* gaseous BiBr, name: bismuth monobromide: r²SCAN-D4//ωB97X-D3(BJ) (remark: not checked against measurements) vertical ionization energy 8.10 eV, adiabatic ionization energy 8.10 eV, vertical electron affinity 1.43 eV, adiabatic electron affinity 1.64 eV, anion vertical detachment energy 1.64 eV
* gaseous V(O)H, name: hydridooxovanadium: r²SCAN-D4//ωB97X-D3(BJ) (remark: not checked against measurements) vertical ionization energy 8.45 eV, adiabatic ionization energy 8.09 eV, vertical electron affinity 1.24 eV, adiabatic electron affinity 1.35 eV, anion vertical detachment energy 1.44 eV
* gaseous P(tBu), name: (tert-butyl)phosphorus: PBE0-D3(BJ)//ωB97X-D3(BJ) (remark: not checked against measurements) vertical ionization energy 8.70 eV, adiabatic ionization energy (the cation is rearranged) 7.07 eV, vertical electron affinity 0.66 eV, adiabatic electron affinity 0.76 eV, anion vertical detachment energy 0.77 eV
* gaseous ZrCl(NH2), name: amidochlorozirconium: CCSD(T)//ωB97X-D3(BJ) (remark: not checked against measurements; a ground state's spin is unsure) vertical ionization energy 6.83 eV, adiabatic ionization energy 6.57 eV, vertical electron affinity 0.99 eV, adiabatic electron affinity 1.13 eV
* gaseous ScO(OH), name: hydroxooxoscandium: CCSD(T)//ωB97X-D3(BJ) (remark: not checked against measurements) vertical ionization energy 9.67 eV, adiabatic ionization energy 8.90 eV, vertical electron affinity 0.95 eV, adiabatic electron affinity 1.07 eV, anion vertical detachment energy 1.11 eV
* gaseous AlMe(SMe), name: (methanethiolato)(methyl)aluminium: CCSD(T)//ωB97X-D3(BJ) (remark: not checked against measurements) vertical ionization energy 7.29 eV, adiabatic ionization energy 6.51 eV, vertical electron affinity 1.08 eV, adiabatic electron affinity 1.47 eV, anion vertical detachment energy 1.75 eV
* gaseous ScI, name: scandium monoiodide: r²SCAN-D4//ωB97X-D3(BJ) (remark: not checked against measurements; a ground state's spin is unsure) vertical ionization energy 6.52 eV, adiabatic electron affinity 1.10 eV
* gaseous GeHI2, name: diiodogermyl radical: CCSD(T)//ωB97X-D3(BJ) (remark: not checked against measurements) vertical ionization energy 8.23 eV, adiabatic ionization energy 7.55 eV, adiabatic electron affinity 3.24 eV
* gaseous ScHEt2, name: diethylhydridoscandium: ωB97M-V//ωB97X-D3(BJ) (remark: not checked against measurements) vertical ionization energy 8.43 eV, adiabatic ionization energy 7.59 eV, adiabatic electron affinity (the anion is rearranged) 0.35 eV, anion vertical detachment energy (the anion is rearranged) 0.71 eV
* gaseous NbH2, name: niobium dihydride: CCSD(T)//ωB97X-D3(BJ) (remark: not checked against measurements; not a one-electron transition, so may not be a spectrum's first strong band) vertical ionization energy 7.58 eV
* gaseous FeF2(CO)2, name: dicarbonyldifluoroiron: r²SCAN-D4//ωB97X-D3(BJ) (remark: not checked against measurements) vertical ionization energy 9.24 eV, vertical electron affinity 1.24 eV
* gaseous Ir(EtCp), name: (ethylcyclopentadienyl)iridium: PBE0-D3(BJ)//ωB97X-D3(BJ) (remark: not checked against measurements) vertical ionization energy 6.37 eV, adiabatic ionization energy 6.23 eV, vertical electron affinity 0.97 eV, adiabatic electron affinity 1.07 eV, anion vertical detachment energy 1.19 eV
* gaseous Mo(NtBu)(NMe2), name: (tert-butylimido)(dimethylamido)molybdenum: r²SCAN-D4//ωB97X-D3(BJ) (remark: not checked against measurements; an electronic state is unsure) vertical ionization energy 6.77 eV
* gaseous SnH2Cl, name: chlorodihydridotin: r²SCAN-D4//ωB97X-D3(BJ) (remark: not checked against measurements) vertical ionization energy 8.80 eV, adiabatic ionization energy 7.95 eV, vertical electron affinity 1.77 eV, adiabatic electron affinity 2.48 eV, anion vertical detachment energy 2.90 eV
* gaseous Ta(tBu)Cl4, name: (tert-butyl)tetrachlorotantalum: B2GP-PLYP-D3(BJ)//ωB97X-D3(BJ) (remark: not checked against measurements) vertical ionization energy 9.95 eV, adiabatic ionization energy 8.14 eV, vertical electron affinity 1.79 eV, adiabatic electron affinity 2.08 eV, anion vertical detachment energy 2.32 eV
* gaseous NEt2, name: diethylaminyl radical: CCSD(T)//ωB97X-D3(BJ) (remark: not checked against measurements; spin-contaminated) vertical ionization energy 9.34 eV
* gaseous WO2(NH2)2, name: diamidodioxotungsten: PBE0-D3(BJ)//ωB97X-D3(BJ) (remark: not checked against measurements) vertical ionization energy 9.78 eV, adiabatic ionization energy 9.74 eV, adiabatic electron affinity 0.58 eV, anion vertical detachment energy 2.07 eV
* gaseous TiCl2(NEtMe), name: dichloro(ethylmethylamido)titanium: ωB97M-V//ωB97X-D3(BJ) (remark: not checked against measurements) vertical ionization energy 7.90 eV, adiabatic ionization energy (the cation is rearranged) 7.52 eV, vertical electron affinity 0.79 eV, adiabatic electron affinity 1.32 eV, anion vertical detachment energy 1.80 eV
* gaseous RuI2(CO)3, name: tricarbonyldiiodoruthenium: r²SCAN-D4//ωB97X-D3(BJ) (remark: not checked against measurements; includes a large, rough spin-orbit shift) vertical ionization energy 8.20 eV
* gaseous SiMe(OMe)2, name: dimethoxo(methyl)silicon: B2GP-PLYP-D3(BJ)//ωB97X-D3(BJ) (remark: not checked against measurements) vertical ionization energy 7.35 eV, adiabatic ionization energy 5.85 eV, vertical electron affinity 0.37 eV, adiabatic electron affinity 1.03 eV, anion vertical detachment energy 1.80 eV
* gaseous ReO2Cl, name: chlorodioxorhenium: CCSD(T)//ωB97X-D3(BJ) (remark: not checked against measurements) vertical ionization energy 9.91 eV, adiabatic ionization energy 9.80 eV, vertical electron affinity 2.08 eV, adiabatic electron affinity 2.39 eV, anion vertical detachment energy 2.61 eV
* gaseous PhCOOH, name: benzoic acid: ωB97M-V//ωB97X-D3(BJ) vertical ionization energy 9.55 eV, adiabatic ionization energy 9.29 eV, adiabatic electron affinity 0.14 eV
* gaseous SiF(OMe)2, name: fluorodimethoxosilicon: r²SCAN-D4//ωB97X-D3(BJ) (remark: not checked against measurements) vertical ionization energy 8.39 eV, adiabatic ionization energy 7.02 eV, vertical electron affinity 0.62 eV, adiabatic electron affinity 1.49 eV, anion vertical detachment energy 2.33 eV
* gaseous Nb(NtBu)(OH)3, name: (tert-butylimido)trihydroxoniobium: B2GP-PLYP-D3(BJ)//ωB97X-D3(BJ) (remark: not checked against measurements) vertical ionization energy 9.47 eV, adiabatic ionization energy 8.50 eV, adiabatic electron affinity -0.17 eV, anion vertical detachment energy 0.89 eV